| Formula | Space group | Theory | Theoretical electronic band gap [eV] |
|---|---|---|---|
| ScPtPdIn | F$\bar{4}$3m | HSE06 hybrid DFT | 0.00 |